Calculated properties

Crystal & Symmetry & System & Theory & Remark & Result \\
\hline
OH-terminated amorphous HfO$_2$ (6.7 OH nm⁻²) & - & band of the antisymmetric Hf-O stretch of OH bonded to two Hf (one mode per cell) at the reacting site after the step O-H* + HfCl4 → O-HfCl3* + HCl, cell area 1.2 nm² & DFT (PBEsol) & not checked against measurements; one small patch, and a learned potential made the glass; the product may have lower forms; rough, from few k-points & in-plane IR intensity per cell (x + y) 190 km/mol \\
α-quartz O$_2$Si & No. 154 & aluminum–sodium defect pair (Al$_{\mathrm{Si}}$–Na$_{\mathrm{i}}$), charge -1, spin 1/2, about C1 symmetry, nucleus: O with 2 Si at 1.60 to 1.61 Å, 3.83 Å from the atom with the most spin & DD-PBE0 on HSE06 geometries & this charge is never the stable one & Fermi contact hyperfine coupling a$_{iso}$ of ¹⁷O -11.2 MHz; anisotropic ¹⁷O hyperfine coupling constant b (A∥ = a + 2b) -0.97 MHz; quadrupolar coupling constant χ of oxygen-17 -5.47 MHz; Voronoi spin population of the atom 0.028 electrons \\